* hydroxylated (101) surface of α-cristobalite SiO₂, 4.9 OH nm⁻², all single silanols, reaction O-Mn(iPr-amd)* + NH3 → O-Mn(NH2)* + HiPr-amd (co-reactant's ligand exchange; following O-H* + Mn(iPr-amd)2 → O-Mn(iPr-amd)* + HiPr-amd; the grafted Mn is bonded to one O and one OH of the surface; iPr-amd = N,N'-diisopropylacetamidinato), A = 1.63 nm² per surface cell: r2SCAN+rVV10 Bader charge of the reacting Mn atom at the transition state 1.45 e, Bader charge of the reacting H atom at the transition state 0.51 e
* Ga-Zn-O in the amorphous phase (Ga:Zn at. ratio 1:2), O atom (bonded to 1 Ga and 2 Zn; 2.54 Å from the defect) at an O vacancy (charge +2; the missing O was bonded to 1 Ga and 3 Zn; nearest metals Ga at 1.8 Å, Zn at 2.2 Å, Zn at 2.3 Å, Zn at 2.3 Å and Zn at 3.1 Å): DFT-r2SCAN (remark: such values missed their lab check; a learned potential made the glass) quadrupole coupling C_Q of ¹⁷O 4.59 MHz, field-gradient asymmetry η 0.52
* Nb in place of one Si atom 4.2 Å below the Si-terminated MnP-type RhSi(011) surface, axes b < a < c: RPBE on rescaled rev-vdW-DF2 geometries (remark: the same calculation in rev-vdW-DF2 missed its lab check on pure metals; a whole plane shifted sideways, so it may depend on the slab's size) substitution energy (Nb taken from solid Nb, Si returned to solid Si) 2.14 eV
* amorphous oxide with a metal composition of In:Ga:Zn = 1:1:2, Zn atom (bonded to 5 O; 3.91 Å from the defect) at an O vacancy (charge 0; the missing O was bonded to 2 Ga and 1 Zn; nearest metals Zn at 1.5 Å, Ga at 1.8 Å, Ga at 2.1 Å, Zn at 3.1 Å and Zn at 3.3 Å): DFT-r2SCAN (remark: not checked against measurements; a learned potential made the glass; includes a lasting rearrangement of the glass; with the core hole its sign may differ) initial-state Zn 1s binding-energy shift (relative to its element's mean in the defect-free film) -0.37 eV, initial-state Zn 1s binding-energy shift (relative to the same atom without the defect) -0.12 eV